crystal  symmetry  case  theory  energy of cleavage [J m⁻²]
HgSe  Pnma  sheet, 3 layers  r²SCAN+D3(BJ)  0.48